First-principles data

Q: What does r2SCAN give for Ba3Ir2Zn (P21/c)?
A: The volume is 31.4 Å³/atom.

Task: estimate the r2SCAN+rVV10 result for monoclinic K$_6$Si$_2$OS$_6$ (P2$_1$/c).
Answer: mean Bader charge (K) 0.82 e, mean Bader charge (Si) 2.88 e, mean Bader charge (O) -1.73 e and mean Bader charge (S) -1.49 e

Q: What does r2SCAN give for tetragonal Sc$_5$NiPt$_4$ (P4/mmm)?
A: The shear modulus is 45.7 GPa, the Young's modulus is 124 GPa, the Poisson ratio is 0.36, the density is 10.2 g/cm³, the hydrostatic bulk modulus is 143 GPa and the universal anisotropy index is 0.19.

Task: estimate the r2SCAN+U result for triclinic Cs$_2$AgFe$_3$F$_{12}$ (P-1).
Answer: formation energy -2.62 eV/atom

Q: What does r2SCAN give for orthorhombic Sc$_2$Rh$_3$Al (Cmmm)?
A: The reflectance (450 nm) is 36 %, the reflectance (550 nm) is 46 %, the reflectance (633 nm) is 54 % and the reflectance (650 nm) is 55 %.

Q: What does r2SCAN give for tetragonal La$_4$NS$_3$ (I4/mmm)?
A: The interband ε2 (0.5 eV) is 14, the interband ε2 (0.75 eV) is 3.5, the interband ε2 (1 eV) is 1.8, the interband ε2 (1.25 eV) is 1.4, the interband ε2 (1.5 eV) is 0.88 and the interband ε2 (2 eV) is 1.1.

Task: estimate the r2SCAN result for HfNbSn (I4mm).
Answer: interband ε2 (0.5 eV) 35, interband ε2 (0.75 eV) 32, interband ε2 (1 eV) 33, interband ε2 (1.25 eV) 35, interband ε2 (1.5 eV) 28 and interband ε2 (2 eV) 23

Task: estimate the r2SCAN+rVV10 result for trigonal Y$_3$Sb$_2$As (P-3m1).
Answer: absorption of a small sphere in water (400 to 700 nm) 12 μm²/μm³ and absorption of a small sphere in water (700 to 1350 nm) 4.8 μm²/μm³

Q: What does r2SCAN give for Ag2AlSnS4 (I-4)?
A: The nearest neighbours (Al–S) is 2.26 Å, the nearest neighbours (Ag–S) is 2.55 Å and the nearest neighbours (Sn–S) is 2.60 Å.

Task: estimate the r2SCAN result for Zr3Co2IrGa3 (P-62m).
Answer: mean Bader basin volume (Zr) 14.0 Å³, mean Bader basin volume (Co) 17.5 Å³, mean Bader basin volume (Ir) 21.6 Å³ and mean Bader basin volume (Ga) 15.5 Å³

Task: estimate the r2SCAN result for rhombohedral CaPdZnGa (R3m).
Answer: width of hyperbolic range 0.00 eV and mean interband ε2 from 800 to 2500 nm 25

Q: What does r2SCAN give for cubic LiPd$_2$Sn (Fm-3m)?
A: The unscreened plasma energy of free electrons is 7.63 eV, the lowest plasmon is 12.51 eV, the plasmonic quality −ε1/ε2 at 633 nm is 1.8, the sunlight absorbed by an opaque piece is 26 %, the daylight through a 10 nm film is 59 % and the mean interband ε2 from 800 to 2500 nm is 5.5.

Q: What does r2SCAN give for tetragonal Mg$_5$Hf$_3$ (P4/mmm)?
A: The electrons per atom (filled shells, Hf 5d) is 3.2 and the band centre from the Fermi level (filled shells, Hf 5d) is -1.52 eV.

Task: estimate the r2SCAN+U+rVV10 result for triclinic C$_7$H$_{10}$CoN$_2$O$_{11}$ (P-1).
Answer: electrons per atom (filled shells, C 2p) 2.4, band centre from the valence band top (filled shells, C 2p) -5.65 eV, electrons per atom (filled shells, O 2p) 4.7 and band centre from the valence band top (filled shells, O 2p) -4.40 eV

Q: What does r2SCAN+rVV10 give for triclinic C$_{14}$H$_{20}$CuN$_4$O$_{12}$Zn (P-1)?
A: The magnetisation is 0.025 T.

Q: What does r2SCAN+U give for BiCr(SeO3)3 (P212121)?
A: The formation energy is -1.30 eV/atom.

Q: What does r2SCAN give for hexagonal LaZrNi$_8$B$_2$ (P6/mmm)?
A: The absorption of a small sphere in water (400 to 700 nm) is 15 μm²/μm³ and the absorption of a small sphere in water (700 to 1350 nm) is 3.9 μm²/μm³.

Task: estimate the r2SCAN result for tetragonal La$_2$Ni$_3$IrAs$_4$ (P-4m2).
Answer: nearest neighbours (Ni–As) 2.39 Å, nearest neighbours (Ir–As) 2.51 Å and nearest neighbours (La–As) 3.19 Å

Q: What does r2SCAN give for orthorhombic CaPtZn$_2$Ge (Imm2)?
A: The volume is 18.4 Å³/atom.

Task: estimate the r2SCAN result for CaIrIn6 (P4/mmm).
Answer: states at the Fermi level 0.36 per eV per atom

Q: What does r2SCAN give for orthorhombic FeNi$_2$Zn (Cmmm)?
A: The mean interband ε2 from 800 to 2500 nm is 28.

Task: estimate the r2SCAN result for cubic FeH$_3$ (Pm-3m).
Answer: mean Bader charge (Fe) 0.66 e and mean Bader charge (H) -0.22 e

Q: What does r2SCAN give for monoclinic Ca$_2$PtZn$_2$ (C2/m)?
A: The states at the Fermi level is 0.54 per eV per atom.

Task: estimate the r2SCAN+rVV10 result for rhombohedral AuSn$_4$As$_3$ (R3m).
Answer: states at Fermi level with spin-orbit coupling 0.23 per eV per atom